Calculated properties

Q: What does PBEsol give for a substitutional Cu impurity at the Pd site (site 3 of 4) in rhombohedral Pd20Te7 (R-3) (1/20 substitution)?
A: The average DOS within approximately ±0.4 eV of the Fermi level is 0.431 states/eV per atom.